Compound	Case	Method	Ground-state spin multiplicity
gaseous RuMe4	name: tetramethylruthenium	ωB97M-V//ωB97X-D3(BJ)	1